Simulation summary

| formula | space group | case | method | ionization energy [eV] |
|---|---|---|---|---|
| monoclinic W2Se3Te | P21/m, monoclinic | 2D slab, N = 2 layers | DFT-LDA | 4.51 |